Calculated properties

When Ru(EtCp)2 adsorbed on chlorinated monoclinic HfO2(-111), with 2.3 terminal Cl and 6.9 bridging Cl per nm² (not dissociated, surface concentration 0.76E14 cm-2) is calculated with r2SCAN+rVV10 (remark: not checked against measurements), the electronic adsorption energy ΔE<sub>ads</sub>, exothermic negative is -0.68 eV.
When HfCp2Me2 adsorbed on bare Cu2O(111) (not dissociated, surface concentration 0.81E14 cm-2) is calculated with r2SCAN+rVV10 in VASP (remark: not checked against measurements; the surface is metastable, as it has a lower form; at best metastable, as a reacted form is lower in r2SCAN+rVV10), the electronic adsorption energy ΔE<sub>ads</sub>, exothermic negative is -1.81 eV.
We ran RPBE-D3//r2SCAN+rVV10 on ClF<sub>3</sub> on dehydrated amorphous SiO<sub>2</sub> with strained, exposed Si and 1.4 free OH/nm² (not dissociated, surface concentration 0.69E14 cm-2) (remark: the same calculation in r2SCAN+rVV10 missed its lab check; one small patch, and a learned potential made the glass; the surface is metastable, as it has a lower form; at best metastable, as a reacted form is lower in r2SCAN+rVV10) and found that its electronic adsorption energy ΔE<sub>ads</sub>, exothermic negative is -0.37 eV.
When cyclohexene adsorbed on bare Cu(111) (not dissociated, surface concentration 1.14E14 cm-2) is calculated with r2SCAN+rVV10 (remark: this method missed its lab check), the electronic adsorption energy ΔE<sub>ads</sub>, exothermic negative is -0.80 eV.